DFT results

compound	case	functional	remark	result
vapor-phase ligand metathesis of Co(CH2CHCH2)(CO)3 with BH3 giving CoH(CO)3 and BH2CH2CHCH2	-	transition-state theory with Eckart tunneling on r²SCAN-D4//ωB97X-D3(BJ)	not checked against measurements	common logarithm of the high-pressure limiting rate coefficient in cm³ molecule⁻¹ s⁻¹ at 100 °C -21.8; common logarithm of the high-pressure limiting rate coefficient in cm³ molecule⁻¹ s⁻¹ at 200 °C -20.0; common logarithm of the high-pressure limiting rate coefficient in cm³ molecule⁻¹ s⁻¹ at 300 °C -18.8; common logarithm of the high-pressure limiting rate coefficient in cm³ molecule⁻¹ s⁻¹ at 400 °C -18.0
Cu on In's site with added H near the interface of amorphous Al2O3 on bixbyite In2O3(001)	3.7 Å into the bixbyite In2O3 from interface 1	r²SCAN	one site in one model; the same calculation in HSE06 missed its lab check	(+1/0) charge-transition level measured from the valence-band top of bixbyite In2O3 0.79 eV